Simulation summary

HSE06 gives RbKCaSnO4 (P2/m) (remark: doubtful: it includes the strain energy of another functional's geometry) a formation energy referenced to the P2/m phases of K2CaSnO4 and Rb2CaSnO4 of -11.86 meV per atom.